Compound  Space group  Method  Remark  Result
trigonal AlHgTeI  P3m1, no. 156  DFT (PBEsol)  doubtful: it relaxed to a cell whose proportions differ from the given one's by over 8%  average volume per atom 34.8 Å³/atom
V6GaSb  Pm-3  r2SCAN+SOC  -  density of states N(E) averaged over approximately E$_F$ ± 0.2 eV 1.473 states/eV per atom